DFT results

formula, symmetry, method, remark, enthalpy of formation [eV atom⁻¹]
Sr2TiSnO6, Fm-3m, RPBE, doubtful: it includes the strain energy of another functional's geometry, -2.50